With vdW-DF-cx, we obtain for Al4Ga2InScO12 (Pm, #6) a conduction-band effective mass of 0.36 m0. With LAK, we obtain for a 2D sheet of SnSSe (P3m1, #156) (4 layers) a conduction-band effective mass of 0.38 m0.